DFT results

When CoAsS (space group Pmn2$_1$) ([010], [001] shear strain component = +2.4%) is calculated with OFR2, the mean density of states in a window of roughly ±0.2 eV centred on E$_F$ is 0.056 states/eV per atom, the E$_{strain}$ is 3.452 meV atom⁻¹ and the shear stress σ$_s$ is 3.178 GPa.

We ran r²SCAN on Pd$_3$Cu$_2$Ge (space group Cmmm) (uniaxially strained by -1% along [010]) and found that its average volume per atom is 13.7 Å3/atom.